Simulation summary

Formula & System & Functional & Remark & Result \\
\hline
vitreous MgSiO$_{3}$ & one Kr atom, at one cell's bottleneck, in a ring of 4 Mg, 3 Si and 7 O atoms, centred 1.56 Å from the nearest atom of the undisturbed glass, closest contact Kr to O 2.58 Å & transition-state theory on r2SCAN+rVV10 & not checked against measurements; a learned potential made the glass; bonds of the glass change; a lower path may be missing; uncertain by an order of magnitude or more; a real film may be far more permeable & log10 of the permeability in mol/(m s Pa) (that cell's, dilute gas, 25 °C) -80.5; log10 of the permeability in mol/(m s Pa) (that cell's, dilute gas, 200 °C) -56.1; log10 of the permeability in mol/(m s Pa) (that cell's, dilute gas, 400 °C) -43.7; log10 of the permeability in mol/(m s Pa) (that cell's, dilute gas, 900 °C) -31.2 \\
vitreous GeS$_{2}$ & one HF molecule & transition-state theory on rev-vdW-DF2 on r2SCAN+rVV10 geometries & not checked against measurements; a learned potential made the glass; uncertain by an order of magnitude or more; a real film may be far more permeable & log10 of the permeability in mol/(m s Pa) (dilute gas, 200 °C, median over 5 cells) -15.0; log10 of the permeability in mol/(m s Pa) (dilute gas, 400 °C, median over 5 cells) -14.9 \\
vitreous As$_{2}$Se$_{3}$ & one Ar atom & transition-state theory on PBE0-D3(BJ) on r2SCAN+rVV10 geometries & not checked against measurements; a learned potential made the glass; uncertain by an order of magnitude or more; a real film may be far more permeable; in some cells one of the path's saddles is unconfirmed, so the barrier may be too low, or a lower path may be missing, or the top is approximate, as no saddle converged & log10 of the permeability in mol/(m s Pa) (dilute gas, 25 °C, median over 5 cells) -30.3; log10 of the permeability in mol/(m s Pa) (dilute gas, 200 °C, median over 5 cells) -24.3; log10 of the permeability in mol/(m s Pa) (dilute gas, 400 °C, median over 5 cells) -21.2 \\
vitreous GeSe$_{2}$ & one NH3 molecule, bottleneck of one cell, d(center–nearest atom) = 2.26 Å in the unperturbed host, guest–host d$_{min}$ = 2.66 Å for H···Se & transition-state theory on r2SCAN+rVV10 & not checked against measurements; a learned potential made the glass; one of the path's saddles is unconfirmed, so the barrier may be too low; a lower path may be missing; uncertain by an order of magnitude or more; a real film may be far more permeable & log10 of the permeability in mol/(m s Pa) (that cell's, dilute gas, 200 °C) -18.6; log10 of the permeability in mol/(m s Pa) (that cell's, dilute gas, 400 °C) -17.4 \\